First-principles data

formula & symmetry & method & remark & ΔH$_f$ [eV atom⁻¹] \\
\hline
trigonal InBaSb & P3m1, No. 156 & HSE & doubtful: it includes the strain energy of another functional's geometry & -0.78 \\
Bi2In2S & R-3m & HSE & - & 0.11 \\